When an O atom (bonded to 1 In and 2 Ga; to 1 In and 3 Ga without the defect; 1.81 Å from the defect) at interstitial H (charge -1; as a hydroxyl; nearest metals In at 2.4 Å, Ga at 2.5 Å, In at 2.5 Å, In at 2.7 Å and Ga at 3.0 Å) in amorphous In-Ga mixed oxide with a molar In-to-Ga ratio of 1:1 is calculated with LAK on r2SCAN geometries (remark: such values missed their lab check; a learned potential made the glass; metals trap two of the electrons, and in HSE06 such forms are almost never as stable as charge +1; includes a lasting rearrangement of the glass), the quadrupole coupling C_Q of ¹⁷O is -5.49 MHz.
We ran DFT (r2SCAN) on an O atom (bonded to 1 In and 2 Ga; 3.15 Å from the defect) at interstitial H (charge +1; as a hydroxyl; nearest metals Zn at 2.4 Å, In at 2.6 Å, In at 2.7 Å, In at 2.8 Å and In at 2.8 Å) in amorphous InGaZnO4 cooled from the melt at 3 K/ps (remark: such values missed their lab check; a learned potential made the glass) and found that its quadrupole coupling C_Q of ¹⁷O is 4.39 MHz and its field-gradient asymmetry η is 0.69.
We ran DFT (r2SCAN) on an O atom (bonded to 3 In and 1 Zn at 2.07 to 2.24 Å) in amorphous In-Ga-Zn oxide (In:Ga:Zn = 2:1:3) (defect-free, quenched sample 1) (remark: such values missed their lab check; a learned potential made the glass) and found that its quadrupole coupling C_Q of ¹⁷O is 3.04 MHz and its field-gradient asymmetry η is 0.64.
We ran DFT (r2SCAN) on an O atom (of a hydroxyl; neighbours In at 2.18 Å (which has 5 O), In at 2.19 Å (5 O), In at 2.29 Å (7 O); H at 1.001 Å; 1.0 Å from the defect) at interstitial H (charge +1; as a hydroxyl; nearest metals In at 2.5 Å, In at 2.5 Å, In at 2.7 Å, In at 2.8 Å and In at 2.9 Å) in non-crystalline In2O3 (remark: such values missed their lab check; a learned potential made the glass) and found that its quadrupole coupling C_Q of ¹⁷O is -4.76 MHz and its field-gradient asymmetry η is 0.10.
We ran LAK on r2SCAN geometries on an O atom (bonded to 4 Zn; 3.39 Å from the defect) at an O vacancy holding one H (charge +1; as H on metal; the missing O was bonded to 2 In and 2 Zn; nearest metals Zn at 2.0 Å, In at 2.3 Å, Zn at 2.4 Å, In at 2.5 Å and Zn at 2.9 Å) in amorphous In-Ga-Zn oxide (In:Ga:Zn = 5:1:6) (remark: such values missed their lab check; a learned potential made the glass) and found that its quadrupole coupling C_Q of ¹⁷O is 1.69 MHz.
When an O atom (bonded to 2 In and 1 Zn; to 2 In, 1 Ga and 1 Zn without the defect; 2.02 Å from the defect) at an O vacancy (charge +2; the missing O was bonded to 3 In and 1 Zn; nearest metals Zn at 1.9 Å, In at 2.3 Å, In at 2.4 Å, In at 2.6 Å and In at 3.4 Å) in amorphous oxide with a metal composition of In:Ga:Zn = 3:1:2 is calculated with LAK on r2SCAN geometries (remark: such values missed their lab check; a learned potential made the glass; includes a lasting rearrangement of the glass; the sign means little, as η is near 1), the quadrupole coupling C_Q of ¹⁷O is -3.60 MHz.
We ran LAK on r2SCAN geometries on an O atom (bonded to 1 In, 1 Ga and 1 Zn; 2.67 Å from the defect) at interstitial H (charge +1; as a hydroxyl; nearest metals In at 2.6 Å, In at 2.8 Å, In at 2.8 Å, In at 3.0 Å and Ga at 3.1 Å) in amorphous oxide with a metal composition of In:Ga:Zn = 2:1:1 (remark: such values missed their lab check; a learned potential made the glass) and found that its quadrupole coupling C_Q of ¹⁷O is 5.20 MHz.
When an O atom (bonded to 2 In and 1 Ga at 1.90 to 2.07 Å) in amorphous oxide with a metal composition of In:Ga:Zn = 4:1:1 (melt-quench model no. 3, without defects) is calculated with LAK on r2SCAN geometries (remark: such values missed their lab check; a learned potential made the glass), the quadrupole coupling C_Q of ¹⁷O is 4.49 MHz.
When an O atom (bonded to 3 In; 3.22 Å from the defect) at interstitial H (charge -1; as a hydroxyl; nearest metals In at 2.4 Å, In at 2.5 Å, In at 2.6 Å, Ga at 2.9 Å and In at 2.9 Å) in amorphous In-Ga mixed oxide with a molar In-to-Ga ratio of 3:1 is calculated with LAK on r2SCAN geometries (remark: such values missed their lab check; a learned potential made the glass; it may ionize in a larger cell; metals trap two of the electrons, and in HSE06 such forms are almost never as stable as charge +1), the quadrupole coupling C_Q of ¹⁷O is 4.67 MHz.
When an O atom (bonded to 2 Ga and 1 Zn; 2.67 Å from the defect) at interstitial H (charge +1; as a hydroxyl; nearest metals Zn at 2.4 Å, In at 2.5 Å, In at 2.8 Å, Ga at 2.9 Å and Zn at 2.9 Å) in amorphous In-Ga-Zn oxide (In:Ga:Zn = 1:3:2) is calculated with DFT (r2SCAN) (remark: such values missed their lab check; a learned potential made the glass), the quadrupole coupling C_Q of ¹⁷O is 6.02 MHz and the field-gradient asymmetry η is 0.46.
We ran DFT (r2SCAN) on an O atom (bonded to 2 In and 1 Ga; 2.63 Å from the defect) at an O vacancy (charge 0; the missing O was bonded to 1 In, 1 Ga and 1 Zn; nearest metals Ga at 1.5 Å, Zn at 1.6 Å, In at 2.1 Å, In at 3.2 Å and In at 3.4 Å) in amorphous oxide with a metal composition of In:Ga:Zn = 4:2:3 (remark: such values missed their lab check; a learned potential made the glass) and found that its quadrupole coupling C_Q of ¹⁷O is 5.56 MHz and its field-gradient asymmetry η is 0.30.
When an O atom (bonded to 3 In; 3.22 Å from the defect) at interstitial H (charge -1; as a hydroxyl; nearest metals Ga at 2.4 Å, In at 2.4 Å, In at 2.7 Å, Ga at 2.9 Å and In at 2.9 Å) in amorphous oxide with a metal composition of In:Ga:Zn = 5:1:3 is calculated with DFT (r2SCAN) (remark: such values missed their lab check; a learned potential made the glass; the structure isn't a minimum in HSE06; metals trap two of the electrons, and in HSE06 such forms are almost never as stable as charge +1; includes a lasting rearrangement of the glass), the quadrupole coupling C_Q of ¹⁷O is 5.83 MHz and the field-gradient asymmetry η is 0.22.
When an O atom (bonded to 3 In and 1 Zn; 3.56 Å from the defect) (the higher in coupling of 2 such) at an O vacancy (charge +2; the missing O was bonded to 3 In; nearest metals In at 2.4 Å, In at 2.6 Å, In at 2.9 Å, In at 2.9 Å and Zn at 3.2 Å) in amorphous oxide with a metal composition of In:Ga:Zn = 10:1:1 is calculated with HSE06 on r2SCAN geometries (remark: such values missed their lab check; a learned potential made the glass), the quadrupole coupling C_Q of ¹⁷O is 3.81 MHz.
When an O atom (bonded to 2 In and 1 Ga; 2.84 Å from the defect) at an O vacancy holding two H (charge 0; as two H on metals; the missing O was bonded to 1 In and 3 Zn; nearest metals Zn at 1.9 Å, Zn at 2.1 Å, In at 2.1 Å, Zn at 2.8 Å and Zn at 3.3 Å) in amorphous oxide with a metal composition of In:Ga:Zn = 3:1:1 is calculated with LAK on r2SCAN geometries (remark: such values missed their lab check; a learned potential made the glass), the quadrupole coupling C_Q of ¹⁷O is 2.91 MHz.
We ran HSE06 on r2SCAN geometries on an O atom (bonded to 2 Ga and 2 Zn; 3.52 Å from the defect) at interstitial H (charge -1; as a hydroxyl; nearest metals Zn at 2.5 Å, Zn at 2.6 Å, Zn at 2.7 Å, Ga at 2.8 Å and Ga at 2.8 Å) in amorphous oxide with a metal composition of In:Ga:Zn = 1:3:6 (remark: such values missed their lab check; a learned potential made the glass; metals trap two of the electrons, and in HSE06 such forms are almost never as stable as charge +1) and found that its quadrupole coupling C_Q of ¹⁷O is 2.95 MHz.
We ran LAK on r2SCAN geometries on an O atom (bonded to 1 In and 3 Zn; 2.93 Å from the defect) at an O vacancy holding two H (charge +2; as one H on metal and a hydroxyl; the missing O was bonded to 3 In and 1 Zn; nearest metals Zn at 2.1 Å, In at 2.1 Å, In at 2.2 Å, In at 2.7 Å and Zn at 2.8 Å) in amorphous In-Zn mixed oxide with a molar In-to-Zn ratio of 1:3 (remark: such values missed their lab check; a learned potential made the glass) and found that its quadrupole coupling C_Q of ¹⁷O is 2.90 MHz.
When an O atom (of a hydroxyl; neighbours Ga at 1.91 Å (which has 5 O), Zn at 2.08 Å (5 O); H at 0.971 Å; 0.97 Å from the defect) at interstitial H (charge +1; as a hydroxyl; nearest metals Ga at 2.4 Å, Zn at 2.5 Å, Ga at 2.5 Å, Ga at 2.8 Å and In at 2.9 Å) in amorphous oxide with a metal composition of In:Ga:Zn = 2:2:1 is calculated with LAK on r2SCAN geometries (remark: such values missed their lab check; a learned potential made the glass; includes a lasting rearrangement of the glass), the quadrupole coupling C_Q of ¹⁷O is -6.20 MHz and the field-gradient asymmetry η is 0.67.
When an O atom (bonded to 2 In, 1 Ga and 1 Zn; 2.60 Å from the defect) at an O vacancy (charge 0; the missing O was bonded to 1 In, 1 Ga and 2 Zn; nearest metals Zn at 1.6 Å, Ga at 1.8 Å, Zn at 1.8 Å, In at 2.9 Å and Zn at 3.4 Å) in amorphous oxide with a metal composition of In:Ga:Zn = 2:1:2 is calculated with HSE06 on r2SCAN geometries (remark: such values missed their lab check; a learned potential made the glass), the quadrupole coupling C_Q of ¹⁷O is 1.75 MHz.
We ran r2SCAN with semicore states on an O atom (bonded to 2 Ga and 1 Zn at 1.82 to 1.97 Å) in amorphous oxide with a metal composition of In:Ga:Zn = 1:2:1 (melt-quench model no. 3, without defects) (remark: such values missed their lab check; a learned potential made the glass) and found that its quadrupole coupling C_Q of ¹⁷O is 5.34 MHz.
We ran DFT (r2SCAN) on an O atom (bonded to 1 In and 3 Ga; to 1 In and 2 Ga without the defect; 3.81 Å from the defect) at interstitial H (charge -1; as a hydroxyl; nearest metals Ga at 2.4 Å, Zn at 2.5 Å, Zn at 2.5 Å, Ga at 2.8 Å and In at 3.0 Å) in amorphous oxide with a metal composition of In:Ga:Zn = 1:4:1 (remark: such values missed their lab check; a learned potential made the glass; it may ionize in a larger cell; metals trap two of the electrons, and in HSE06 such forms are almost never as stable as charge +1) and found that its quadrupole coupling C_Q of ¹⁷O is 2.79 MHz and its field-gradient asymmetry η is 0.68.